Simulation summary

r2SCAN gives full-Heusler Li2CaSn a bulk modulus of 37 GPa. r2SCAN gives Cu2SiS3 (Imm2) a formation energy of -0.54 eV/atom.